DFT results

Ga₆NP₃As₂ in P1, triclinic, neutral As monovacancy (site 1 of 2), pure-element reservoirs, 24-atom supercell; N12 (remark: doubtful: it includes the strain energy of another functional's geometry); defect formation energy: 2.19 eV
cubic CdO₂, neutral O monovacancy, supercell size: 24 atoms, chemical potential limit: Cd-rich; PET-OMat-S+D3(BJ) (machine-learned potential); defect formation energy: -0.32 eV
In₂Al₂P₃As in P3m1, trigonal, neutral Al monovacancy (next to 1 As and 3 P), pure-element reservoirs, 32-atom supercell; DFT (PBEsol); defect formation energy: 4.48 eV
RuS, neutral Ru monovacancy in a sheet, supercell size: 36 atoms, chemical potential limit: Ru-rich; PET-OMat-S (machine-learned potential); defect formation energy: 0.87 eV